Calculated properties

Within r2SCAN meta-GGA, Mg₂As₂S₄BrCl (Cm) (remark: doubtful) is found to have a mean electron effective mass of 0.42 m_e.

stannite copper cadmium germanium sulfide was studied in GGA-PBEsol, where its hole mass (harmonic mean over directions) equals 0.211 m_e, its shear modulus (Hill average) equals 29.61 GPa, its Young's modulus (Hill average) equals 79.12 GPa, its elastic constant C11 equals 106.8 GPa and its elastic constant C12 equals 72.02 GPa.

GaB3N4 (P-43m) was studied in DFT-LDA, where its volume equals 7.0 Å³/atom.

Within HSE06 hybrid DFT, Zr₂InN MAX phase ([0001] axis strained uniaxially by +0.75%) is found to have a density of states within about 0.2 eV of the Fermi level of 0.334 states/eV per atom, an energy relative to the unstrained cell of 0.583 meV/atom and a uniaxial stress, positive in tension of 1.267 GPa.